r²SCAN+rVV10 predicts that C9H9N3O2S2 in P-1 has a hole mass 10° off [1−11] of 3.5 m₀, a hole mass 20° off [10−1] of 4.8 m₀ and a hole mass 8° off [110] of 11 m₀.